Calculated properties

| compound | system | functional | remark | isotropic ¹¹⁹Sn hyperfine coupling a [MHz] | axial ¹¹⁹Sn hyperfine coupling b (A∥ = a + 2b) [MHz] |
|---|---|---|---|---|---|
| cassiterite (tin(IV) oxide) | (Al_Sn–Al_Sn) defect complex, charge -1, spin 1/2, about Cs symmetry, nucleus: Sn with 6 O at 2.05 to 2.11 Å, 3.55 Å from the atom with the most spin | PBEsol on HSE06 geometries | the isotropic part lacks core polarization | 33.4 | -0.45 |
| m-hafnium(IV) oxide | (Ba_Hf–Sn_Hf) defect complex, charge -1, spin 1/2, about C1 symmetry, nucleus: Sn with 6 O at 1.99 to 2.15 Å, part of the defect, 2.91 Å from the atom with the most spin | DD-PBE0 on HSE06 geometries | the isotropic part lacks core polarization | 106 | 4.31 |